Within Boltzmann equation in PET-MAD, on a structure that the potential relaxed and DFT didn't, Al4SiC4 [P63mc] (temperature: 300) is found to have a ratio of coherences' conductivity κ$_{C}$ to total lattice thermal conductivity at room temperature (Boltzmann equation, machine-learned force field) of 2.00 %, a four-phonon scattering rate normalized to the total rate for heat-carrying phonons at room temperature (BTE with MLP force constants) of 3.0 %, a thermal-conductivity-weighted median phonon mean free path at room temperature from the BTE with a machine-learning interatomic potential of 26.8 nm, a κ$_{ph}$(300 K) along a from Boltzmann transport with a machine-learned force field of 21.75 W/m·K, a κ$_{lat}$ along the b axis at room temperature from the phonon Boltzmann equation with a machine-learned potential of 21.75 W/m·K and a c-axis lattice thermal conductivity at room temperature from the Boltzmann transport equation with a machine-learned potential of 13.31 W/m·K.

ZnAs$_{2}$ [I4$_{1}$22] (temperature: 300) was studied in Boltzmann equation in PET-MAD, on a structure that the potential relaxed and DFT didn't, where its ratio of coherences' conductivity κ$_{C}$ to total lattice thermal conductivity at room temperature (Boltzmann equation, machine-learned force field) equals 2.84 %, its four-phonon scattering rate normalized to the total rate for heat-carrying phonons at room temperature (BTE with MLP force constants) equals 8.2 %, its thermal-conductivity-weighted median phonon mean free path at room temperature from the BTE with a machine-learning interatomic potential equals 53.4 nm, its κ$_{ph}$(300 K) along a from Boltzmann transport with a machine-learned force field equals 3.33 W/m·K, its κ$_{lat}$ along the b axis at room temperature from the phonon Boltzmann equation with a machine-learned potential equals 3.33 W/m·K and its c-axis lattice thermal conductivity at room temperature from the Boltzmann transport equation with a machine-learned potential equals 5.58 W/m·K.

Within Boltzmann equation in PET-MAD, on a structure that the potential relaxed and DFT didn't, AlCaGa2N3O [#156] (temperature: 300) is found to have a ratio of coherences' conductivity κ$_{C}$ to total lattice thermal conductivity at room temperature (Boltzmann equation, machine-learned force field) of 0.00 %, a four-phonon scattering rate normalized to the total rate for heat-carrying phonons at room temperature (BTE with MLP force constants) of 3.0 %, a thermal-conductivity-weighted median phonon mean free path at room temperature from the BTE with a machine-learning interatomic potential of 74.0 nm, a κ$_{ph}$(300 K) along a from Boltzmann transport with a machine-learned force field of 54.05 W/m·K, a κ$_{lat}$ along the b axis at room temperature from the phonon Boltzmann equation with a machine-learned potential of 54.05 W/m·K and a c-axis lattice thermal conductivity at room temperature from the Boltzmann transport equation with a machine-learned potential of 26.46 W/m·K.

Within Boltzmann equation in PET-MAD, on a structure that the potential relaxed and DFT didn't, BiLuS$_{3}$ [P2$_{1}$/m] (temperature: 300) is found to have a ratio of coherences' conductivity κ$_{C}$ to total lattice thermal conductivity at room temperature (Boltzmann equation, machine-learned force field) of 6.50 %, a four-phonon scattering rate normalized to the total rate for heat-carrying phonons at room temperature (BTE with MLP force constants) of 9.0 %, a thermal-conductivity-weighted median phonon mean free path at room temperature from the BTE with a machine-learning interatomic potential of 22.9 nm, a κ$_{ph}$(300 K) along a from Boltzmann transport with a machine-learned force field of 1.78 W/m·K, a κ$_{lat}$ along the b axis at room temperature from the phonon Boltzmann equation with a machine-learned potential of 3.40 W/m·K and a c-axis lattice thermal conductivity at room temperature from the Boltzmann transport equation with a machine-learned potential of 1.47 W/m·K.

Within Boltzmann equation in PET-MAD, on a structure that the potential relaxed and DFT didn't, CuBiO$_{2}$ [Pbca] (temperature: 300) is found to have a ratio of coherences' conductivity κ$_{C}$ to total lattice thermal conductivity at room temperature (Boltzmann equation, machine-learned force field) of 11.96 %, a four-phonon scattering rate normalized to the total rate for heat-carrying phonons at room temperature (BTE with MLP force constants) of 9.1 %, a thermal-conductivity-weighted median phonon mean free path at room temperature from the BTE with a machine-learning interatomic potential of 11.3 nm, a κ$_{ph}$(300 K) along a from Boltzmann transport with a machine-learned force field of 1.98 W/m·K, a κ$_{lat}$ along the b axis at room temperature from the phonon Boltzmann equation with a machine-learned potential of 3.96 W/m·K and a c-axis lattice thermal conductivity at room temperature from the Boltzmann transport equation with a machine-learned potential of 2.17 W/m·K.

Within Boltzmann equation in PET-OMat, on a structure that the potential relaxed and DFT didn't, VPbTl$_{2}$O$_{4}$ [P2$_{1}$/m] (temperature: 300) is found to have a ratio of coherences' conductivity κ$_{C}$ to total lattice thermal conductivity at room temperature (Boltzmann equation, machine-learned force field) of 28.04 %, a four-phonon scattering rate normalized to the total rate for heat-carrying phonons at room temperature (BTE with MLP force constants) of 16.4 %, a thermal-conductivity-weighted median phonon mean free path at room temperature from the BTE with a machine-learning interatomic potential of 9.4 nm, a κ$_{ph}$(300 K) along a from Boltzmann transport with a machine-learned force field of 0.75 W/m·K, a κ$_{lat}$ along the b axis at room temperature from the phonon Boltzmann equation with a machine-learned potential of 1.33 W/m·K and a c-axis lattice thermal conductivity at room temperature from the Boltzmann transport equation with a machine-learned potential of 0.42 W/m·K.

Within Boltzmann equation in PET-MAD, on a structure that the potential relaxed and DFT didn't, CuBiBaTe$_{3}$ [Pnma] (temperature: 300) is found to have a ratio of coherences' conductivity κ$_{C}$ to total lattice thermal conductivity at room temperature (Boltzmann equation, machine-learned force field) of 23.72 %, a four-phonon scattering rate normalized to the total rate for heat-carrying phonons at room temperature (BTE with MLP force constants) of 8.1 %, a thermal-conductivity-weighted median phonon mean free path at room temperature from the BTE with a machine-learning interatomic potential of 12.6 nm, a κ$_{ph}$(300 K) along a from Boltzmann transport with a machine-learned force field of 0.55 W/m·K, a κ$_{lat}$ along the b axis at room temperature from the phonon Boltzmann equation with a machine-learned potential of 1.06 W/m·K and a c-axis lattice thermal conductivity at room temperature from the Boltzmann transport equation with a machine-learned potential of 0.43 W/m·K.

Pt$_{2}$PbO$_{6}$ [Pbcn] (temperature: 300, grain: 50) was studied in Boltzmann equation in PET-MAD, on a structure that the potential relaxed and DFT didn't, where its ratio of coherences' conductivity κ$_{C}$ to total lattice thermal conductivity at room temperature (Boltzmann equation, machine-learned force field) equals 3.42 %, its four-phonon scattering rate normalized to the total rate for heat-carrying phonons at room temperature (BTE with MLP force constants) equals 4.0 %, its thermal-conductivity-weighted median phonon mean free path at room temperature from the BTE with a machine-learning interatomic potential equals 71.1 nm, its κ$_{ph}$(300 K) along a from Boltzmann transport with a machine-learned force field equals 9.73 W/m·K, its κ$_{lat}$ along the b axis at room temperature from the phonon Boltzmann equation with a machine-learned potential equals 9.48 W/m·K and its c-axis lattice thermal conductivity at room temperature from the Boltzmann transport equation with a machine-learned potential equals 10.82 W/m·K.

SnGa$_{2}$ZnN$_{4}$ [I$\bar{4}$2m] (temperature: 300, grain: 20) was studied in Boltzmann equation in PET-MAD, on a structure that the potential relaxed and DFT didn't, where its ratio of coherences' conductivity κ$_{C}$ to total lattice thermal conductivity at room temperature (Boltzmann equation, machine-learned force field) equals 0.14 %, its four-phonon scattering rate normalized to the total rate for heat-carrying phonons at room temperature (BTE with MLP force constants) equals 4.4 %, its thermal-conductivity-weighted median phonon mean free path at room temperature from the BTE with a machine-learning interatomic potential equals 246.2 nm, its κ$_{ph}$(300 K) along a from Boltzmann transport with a machine-learned force field equals 73.60 W/m·K, its κ$_{lat}$ along the b axis at room temperature from the phonon Boltzmann equation with a machine-learned potential equals 73.60 W/m·K and its c-axis lattice thermal conductivity at room temperature from the Boltzmann transport equation with a machine-learned potential equals 68.02 W/m·K.

V$_{2}$ThSrO$_{6}$ [P2$_{1}$/m] (temperature: 300) was studied in Boltzmann equation in PET-OMat, on a structure that the potential relaxed and DFT didn't, where its ratio of coherences' conductivity κ$_{C}$ to total lattice thermal conductivity at room temperature (Boltzmann equation, machine-learned force field) equals 10.95 %, its four-phonon scattering rate normalized to the total rate for heat-carrying phonons at room temperature (BTE with MLP force constants) equals 3.2 %, its thermal-conductivity-weighted median phonon mean free path at room temperature from the BTE with a machine-learning interatomic potential equals 39.0 nm, its κ$_{ph}$(300 K) along a from Boltzmann transport with a machine-learned force field equals 3.31 W/m·K, its κ$_{lat}$ along the b axis at room temperature from the phonon Boltzmann equation with a machine-learned potential equals 5.12 W/m·K and its c-axis lattice thermal conductivity at room temperature from the Boltzmann transport equation with a machine-learned potential equals 3.93 W/m·K.

Tl2Ga2Si3O10 [Fdd2] (temperature: 300) was studied in Boltzmann equation in PET-MAD, on a structure that the potential relaxed and DFT didn't, where its ratio of coherences' conductivity κ$_{C}$ to total lattice thermal conductivity at room temperature (Boltzmann equation, machine-learned force field) equals 61.12 %, its four-phonon scattering rate normalized to the total rate for heat-carrying phonons at room temperature (BTE with MLP force constants) equals 20.0 %, its thermal-conductivity-weighted median phonon mean free path at room temperature from the BTE with a machine-learning interatomic potential equals 1.1 nm, its κ$_{ph}$(300 K) along a from Boltzmann transport with a machine-learned force field equals 0.44 W/m·K, its κ$_{lat}$ along the b axis at room temperature from the phonon Boltzmann equation with a machine-learned potential equals 0.69 W/m·K and its c-axis lattice thermal conductivity at room temperature from the Boltzmann transport equation with a machine-learned potential equals 0.84 W/m·K.

CdAlSbSe [R3m] (temperature: 300) was studied in Boltzmann equation in PET-MAD, on a structure that the potential relaxed and DFT didn't, where its ratio of coherences' conductivity κ$_{C}$ to total lattice thermal conductivity at room temperature (Boltzmann equation, machine-learned force field) equals 0.74 %, its four-phonon scattering rate normalized to the total rate for heat-carrying phonons at room temperature (BTE with MLP force constants) equals 19.3 %, its thermal-conductivity-weighted median phonon mean free path at room temperature from the BTE with a machine-learning interatomic potential equals 61.6 nm, its κ$_{ph}$(300 K) along a from Boltzmann transport with a machine-learned force field equals 8.37 W/m·K, its κ$_{lat}$ along the b axis at room temperature from the phonon Boltzmann equation with a machine-learned potential equals 8.37 W/m·K and its c-axis lattice thermal conductivity at room temperature from the Boltzmann transport equation with a machine-learned potential equals 6.25 W/m·K.

ZrGeO$_{4}$ [I4$_{1}$/amd] (temperature: 300) was studied in Boltzmann equation in PET-MAD, on a structure that the potential relaxed and DFT didn't, where its ratio of coherences' conductivity κ$_{C}$ to total lattice thermal conductivity at room temperature (Boltzmann equation, machine-learned force field) equals 3.21 %, its four-phonon scattering rate normalized to the total rate for heat-carrying phonons at room temperature (BTE with MLP force constants) equals 5.0 %, its thermal-conductivity-weighted median phonon mean free path at room temperature from the BTE with a machine-learning interatomic potential equals 37.5 nm, its κ$_{ph}$(300 K) along a from Boltzmann transport with a machine-learned force field equals 14.30 W/m·K, its κ$_{lat}$ along the b axis at room temperature from the phonon Boltzmann equation with a machine-learned potential equals 14.30 W/m·K and its c-axis lattice thermal conductivity at room temperature from the Boltzmann transport equation with a machine-learned potential equals 19.64 W/m·K.

SnGaCuTe$_{4}$ [I$\bar{4}$] (temperature: 300) was studied in Boltzmann equation in PET-MAD, on a structure that the potential relaxed and DFT didn't, where its ratio of coherences' conductivity κ$_{C}$ to total lattice thermal conductivity at room temperature (Boltzmann equation, machine-learned force field) equals 0.78 %, its four-phonon scattering rate normalized to the total rate for heat-carrying phonons at room temperature (BTE with MLP force constants) equals 9.3 %, its thermal-conductivity-weighted median phonon mean free path at room temperature from the BTE with a machine-learning interatomic potential equals 99.9 nm, its κ$_{ph}$(300 K) along a from Boltzmann transport with a machine-learned force field equals 4.59 W/m·K, its κ$_{lat}$ along the b axis at room temperature from the phonon Boltzmann equation with a machine-learned potential equals 4.59 W/m·K and its c-axis lattice thermal conductivity at room temperature from the Boltzmann transport equation with a machine-learned potential equals 5.65 W/m·K.

Within Boltzmann equation in PET-MAD, on a structure that the potential relaxed and DFT didn't, TaCu$_{3}$Te$_{3}$Se [R3m] (temperature: 300) is found to have a ratio of coherences' conductivity κ$_{C}$ to total lattice thermal conductivity at room temperature (Boltzmann equation, machine-learned force field) of 1.04 %, a four-phonon scattering rate normalized to the total rate for heat-carrying phonons at room temperature (BTE with MLP force constants) of 11.0 %, a thermal-conductivity-weighted median phonon mean free path at room temperature from the BTE with a machine-learning interatomic potential of 128.1 nm, a κ$_{ph}$(300 K) along a from Boltzmann transport with a machine-learned force field of 5.06 W/m·K, a κ$_{lat}$ along the b axis at room temperature from the phonon Boltzmann equation with a machine-learned potential of 5.06 W/m·K and a c-axis lattice thermal conductivity at room temperature from the Boltzmann transport equation with a machine-learned potential of 5.63 W/m·K.

Within Boltzmann equation in PET-MAD, on a structure that the potential relaxed and DFT didn't, ScHgCsTe$_{3}$ [Cmcm] (temperature: 300) is found to have a ratio of coherences' conductivity κ$_{C}$ to total lattice thermal conductivity at room temperature (Boltzmann equation, machine-learned force field) of 15.18 %, a four-phonon scattering rate normalized to the total rate for heat-carrying phonons at room temperature (BTE with MLP force constants) of 15.2 %, a thermal-conductivity-weighted median phonon mean free path at room temperature from the BTE with a machine-learning interatomic potential of 6.0 nm, a κ$_{ph}$(300 K) along a from Boltzmann transport with a machine-learned force field of 0.96 W/m·K, a κ$_{lat}$ along the b axis at room temperature from the phonon Boltzmann equation with a machine-learned potential of 0.25 W/m·K and a c-axis lattice thermal conductivity at room temperature from the Boltzmann transport equation with a machine-learned potential of 0.69 W/m·K.

Cs3Mo2N5 [R-3c] (temperature: 300) was studied in Boltzmann equation in PET-MAD, on a structure that the potential relaxed and DFT didn't, where its ratio of coherences' conductivity κ$_{C}$ to total lattice thermal conductivity at room temperature (Boltzmann equation, machine-learned force field) equals 50.98 %, its four-phonon scattering rate normalized to the total rate for heat-carrying phonons at room temperature (BTE with MLP force constants) equals 16.9 %, its thermal-conductivity-weighted median phonon mean free path at room temperature from the BTE with a machine-learning interatomic potential equals 1.6 nm, its κ$_{ph}$(300 K) along a from Boltzmann transport with a machine-learned force field equals 0.62 W/m·K, its κ$_{lat}$ along the b axis at room temperature from the phonon Boltzmann equation with a machine-learned potential equals 0.62 W/m·K and its c-axis lattice thermal conductivity at room temperature from the Boltzmann transport equation with a machine-learned potential equals 1.21 W/m·K.

Within Boltzmann equation in PET-MAD, on a structure that the potential relaxed and DFT didn't, ZnScYC$_{2}$ [I4mm] (temperature: 300) is found to have a ratio of coherences' conductivity κ$_{C}$ to total lattice thermal conductivity at room temperature (Boltzmann equation, machine-learned force field) of 1.30 %, a four-phonon scattering rate normalized to the total rate for heat-carrying phonons at room temperature (BTE with MLP force constants) of 5.7 %, a thermal-conductivity-weighted median phonon mean free path at room temperature from the BTE with a machine-learning interatomic potential of 32.9 nm, a κ$_{ph}$(300 K) along a from Boltzmann transport with a machine-learned force field of 9.16 W/m·K, a κ$_{lat}$ along the b axis at room temperature from the phonon Boltzmann equation with a machine-learned potential of 9.16 W/m·K and a c-axis lattice thermal conductivity at room temperature from the Boltzmann transport equation with a machine-learned potential of 7.87 W/m·K.

CuCsO [Cmcm] (temperature: 300) was studied in Boltzmann equation in PET-MAD, on a structure that the potential relaxed and DFT didn't, where its ratio of coherences' conductivity κ$_{C}$ to total lattice thermal conductivity at room temperature (Boltzmann equation, machine-learned force field) equals 11.00 %, its four-phonon scattering rate normalized to the total rate for heat-carrying phonons at room temperature (BTE with MLP force constants) equals 21.0 %, its thermal-conductivity-weighted median phonon mean free path at room temperature from the BTE with a machine-learning interatomic potential equals 3.0 nm, its κ$_{ph}$(300 K) along a from Boltzmann transport with a machine-learned force field equals 0.78 W/m·K, its κ$_{lat}$ along the b axis at room temperature from the phonon Boltzmann equation with a machine-learned potential equals 0.55 W/m·K and its c-axis lattice thermal conductivity at room temperature from the Boltzmann transport equation with a machine-learned potential equals 1.97 W/m·K.

Within Boltzmann equation in PET-MAD, on a structure that the potential relaxed and DFT didn't, ordered MgSe$_{0.5}$S$_{0.5}$ [I$\bar{4}$2d] (temperature: 300) is found to have a ratio of coherences' conductivity κ$_{C}$ to total lattice thermal conductivity at room temperature (Boltzmann equation, machine-learned force field) of 1.31 %, a four-phonon scattering rate normalized to the total rate for heat-carrying phonons at room temperature (BTE with MLP force constants) of 8.7 %, a thermal-conductivity-weighted median phonon mean free path at room temperature from the BTE with a machine-learning interatomic potential of 109.8 nm, a κ$_{ph}$(300 K) along a from Boltzmann transport with a machine-learned force field of 15.34 W/m·K, a κ$_{lat}$ along the b axis at room temperature from the phonon Boltzmann equation with a machine-learned potential of 15.34 W/m·K and a c-axis lattice thermal conductivity at room temperature from the Boltzmann transport equation with a machine-learned potential of 14.34 W/m·K.

Within Boltzmann equation in PET-MAD, on a structure that the potential relaxed and DFT didn't, Ba3SrGa3Al3O12Te [R3] (temperature: 300) is found to have a ratio of coherences' conductivity κ$_{C}$ to total lattice thermal conductivity at room temperature (Boltzmann equation, machine-learned force field) of 26.48 %, a four-phonon scattering rate normalized to the total rate for heat-carrying phonons at room temperature (BTE with MLP force constants) of 5.9 %, a thermal-conductivity-weighted median phonon mean free path at room temperature from the BTE with a machine-learning interatomic potential of 14.9 nm, a κ$_{ph}$(300 K) along a from Boltzmann transport with a machine-learned force field of 1.20 W/m·K, a κ$_{lat}$ along the b axis at room temperature from the phonon Boltzmann equation with a machine-learned potential of 1.20 W/m·K and a c-axis lattice thermal conductivity at room temperature from the Boltzmann transport equation with a machine-learned potential of 1.59 W/m·K.

Within Boltzmann equation in PET-OMat, on a structure that the potential relaxed and DFT didn't, KCaCrO4F [P21/c] (temperature: 300) is found to have a ratio of coherences' conductivity κ$_{C}$ to total lattice thermal conductivity at room temperature (Boltzmann equation, machine-learned force field) of 48.63 %, a four-phonon scattering rate normalized to the total rate for heat-carrying phonons at room temperature (BTE with MLP force constants) of 23.1 %, a thermal-conductivity-weighted median phonon mean free path at room temperature from the BTE with a machine-learning interatomic potential of 5.5 nm, a κ$_{ph}$(300 K) along a from Boltzmann transport with a machine-learned force field of 0.59 W/m·K, a κ$_{lat}$ along the b axis at room temperature from the phonon Boltzmann equation with a machine-learned potential of 0.78 W/m·K and a c-axis lattice thermal conductivity at room temperature from the Boltzmann transport equation with a machine-learned potential of 0.91 W/m·K.

Within Boltzmann equation in PET-MAD, on a structure that the potential relaxed and DFT didn't, Be2SeS [I-42d] (temperature: 300) is found to have a ratio of coherences' conductivity κ$_{C}$ to total lattice thermal conductivity at room temperature (Boltzmann equation, machine-learned force field) of 0.37 %, a four-phonon scattering rate normalized to the total rate for heat-carrying phonons at room temperature (BTE with MLP force constants) of 4.0 %, a thermal-conductivity-weighted median phonon mean free path at room temperature from the BTE with a machine-learning interatomic potential of 228.1 nm, a κ$_{ph}$(300 K) along a from Boltzmann transport with a machine-learned force field of 53.27 W/m·K, a κ$_{lat}$ along the b axis at room temperature from the phonon Boltzmann equation with a machine-learned potential of 53.27 W/m·K and a c-axis lattice thermal conductivity at room temperature from the Boltzmann transport equation with a machine-learned potential of 54.25 W/m·K.

Sn$_{3}$Cd$_{2}$O$_{8}$ [P6$_{3}$mc] (temperature: 300) was studied in Boltzmann equation in PET-MAD, on a structure that the potential relaxed and DFT didn't, where its ratio of coherences' conductivity κ$_{C}$ to total lattice thermal conductivity at room temperature (Boltzmann equation, machine-learned force field) equals 5.38 %, its four-phonon scattering rate normalized to the total rate for heat-carrying phonons at room temperature (BTE with MLP force constants) equals 4.4 %, its thermal-conductivity-weighted median phonon mean free path at room temperature from the BTE with a machine-learning interatomic potential equals 64.0 nm, its κ$_{ph}$(300 K) along a from Boltzmann transport with a machine-learned force field equals 7.11 W/m·K, its κ$_{lat}$ along the b axis at room temperature from the phonon Boltzmann equation with a machine-learned potential equals 7.11 W/m·K and its c-axis lattice thermal conductivity at room temperature from the Boltzmann transport equation with a machine-learned potential equals 3.83 W/m·K.